Computed values

- tetragonal SrHfO3 (I4/mcm), Lu substituting for Hf, 1 in 6: GGA-PBEsol substitution energy 3.06 eV
- AlIrTcTa (F-43m, cubic), (110)-oriented surface, 10.9 Å thick: HSE density of states within about 0.2 eV of the Fermi level 0.306 states/eV per atom
- Zr2Hf (P6/mmm, hexagonal): HSE (remark: doubtful: it includes the strain energy of another functional's geometry) formation energy -0.03 eV/atom
- Ga2Co3Fe (P4/mmm, tetragonal), (110)-oriented surface, 4.0 Å thick: PBEsol+DMFT calculated band gap 0.00 eV
- MnBiS2Br (C2/m), (100) surface, 12.5 Å film: HSE (remark: not the ground state) magnetic moment 1.00 μB/atom
- Ruddlesden-Popper Fe2Sr3O6 (I4/mmm, tetragonal), (101)-oriented surface, 11.2 Å thick: GGA-PBEsol (remark: not the ground state) magnetic moment 0.75 μB/atom
- In6Ag2Au5Sb2 (P1, triclinic), Sn_In defect (site 4 of 6), 1-in-12 replacement: r²SCAN lattice constant a 4.533 Å, lattice constant b 6.655 Å, lattice constant c 12.41 Å, mean distance from the doped site to its 10 nearest neighbours 3.136 Å, change in volume per atom 0.265 %
- CdPb3S2Se2 (R-3m, rhombohedral), (10-10)-oriented surface, 6.0 Å thick: N12 electron affinity 4.07 eV
- In8AuLa2 (P4/mmm, tetragonal): OFR2 density of states within about 0.4 eV of the Fermi level 0.449 states/eV per atom
- Au2Pd7Ta3 (I4/mmm, tetragonal), W_Ta defect (next to 12 Pd), 1-in-6 replacement: r²SCAN lattice constant a 3.932 Å, lattice constant c 24.10 Å, mean distance from the doped site to its 12 nearest neighbours 2.773 Å, change in volume per atom -0.440 %
- ordered RhPSe0.5S0.5 (P21, monoclinic): mBJ median energy of the optical transitions 3.743 eV
- SnWNbS6 (Cm, monoclinic), 2D sheet, number of layers: 1: r2SCAN+D3(BJ) density of states within about 0.2 eV of the Fermi level 0.359 states/eV per atom
- In7As5Sb2 (Cm), Ge substituting for As (site 1 of 5), 1 in 15: HSE (remark: doubtful: the cell isn't fully relaxed) calculated gap between filled and empty levels 0.000 eV
- Al3Cu3Ni (R3m, rhombohedral), (11-20)-oriented surface, 5.4 Å thick: GGA-PBEsol density of states within about 0.2 eV of the Fermi level 0.478 states/eV per atom
- Pt7Ru5 (Cm, monoclinic), V_Pt^{0} defect (site 4 of 7), 36-atom host supercell: HSE12 density of states within about 0.4 eV of the Fermi level 0.639 states/eV per atom
- TiBr2I (Ama2, orthorhombic): rVV10 lattice constant a 6.089 Å, lattice constant b 6.628 Å, lattice constant c 12.11 Å
- Hg3SeTe2 (Imm2), P substituting for Te, 1 in 10: r²SCAN lattice constant a 4.512 Å, lattice constant b 13.54 Å, lattice constant c 6.395 Å, mean distance from the doped site to its 4 nearest neighbours 2.472 Å, change in volume per atom -2.572 %
- Sn3Si13 (Cm), neutral Li interstitial, 32-atom cell, Si-rich: LDA (remark: doubtful: it includes the strain energy of another functional's geometry) formation energy -0.09 eV
- MnCu2AgSe4 (I-42m, tetragonal): r²SCAN lattice constant a 5.653 Å, lattice constant c 11.16 Å
- MnInScSe3 (Cmcm, orthorhombic), (110)-oriented surface, 3.7 Å thick: GGA-PBEsol (remark: not the ground state) work function 4.35 eV
- TiCaF6 (C2/m, monoclinic), Y_Ca defect, 1-in-4 replacement: DD-r2SCANH net spin moment of the cell 1 μB, largest spin moment on one atom 0.472 μB
- Sn2PtTi6 (P-62m, hexagonal), Pt_Ti^{0} defect (14-fold site), 27-atom host supercell: r²SCAN density of states within about 0.4 eV of the Fermi level 0.962 states/eV per atom
- Nb2PdS2Se4 (C2/m, monoclinic), 2D sheet, number of layers: 1: rVV10 density of states within about 0.2 eV of the Fermi level 0.183 states/eV per atom
- Ti3Rh2In3 (P-62m), neutral B interstitial, 24-atom cell: r²SCAN largest shift of a host atom 0.352 Å
- NaAlPO4F (C2/c), Si substituting for P, 1 in 4: r2SCAN+rVV10 substitution energy 1.50 eV
- AgFeSc2 (P4/mmm, tetragonal), (110)-oriented surface, 8.8 Å thick: HSE (remark: doubtful) density of states within about 0.2 eV of the Fermi level 0.568 states/eV per atom
- ZrHf2S4Se2, Sc_Zr defect in a sheet, 1-in-4 replacement: r2SCAN+rVV10 (remark: doubtful: it includes the strain energy of another functional's geometry) substitution energy 0.46 eV
- beta-Si3N4, Cr_Si defect, 1-in-12 replacement: GGA-PBEsol net spin moment of the cell 2 μB, largest spin moment on one atom 1.785 μB
- SnP2O6F2 (P-3, trigonal): r²SCAN (remark: doubtful) hole mass (harmonic mean over directions) 3.333 m_e
- Al5Cu4Rh, (110)-oriented slab, film thickness ~9 Å, {310}-oriented with respect to the parent cubic axes, Ag in place of the outermost Cu: WC work function 4.21 eV
- PtFe2Ta (I-4m2, tetragonal), (100)-oriented surface, 5.6 Å thick: r²SCAN magnetic moment 1.18 μB/atom
- FeTa5 (P4/mmm, tetragonal): mBEEF density of states within about 0.2 eV of the Fermi level 0.911 states/eV per atom, spin polarisation near the Fermi level 6.60 %, largest spin moment on one atom 1.621 μB